First-principles data

- rhombohedral LaCuO2 (01-12)/orthorhombic Cu2CdGeS4 (010) interface: r²SCAN+rVV10 with HSE06 band edges VBO (LaCuO2 − Cu2CdGeS4) -0.74 eV, CBO (LaCuO2 − Cu2CdGeS4) 1.38 eV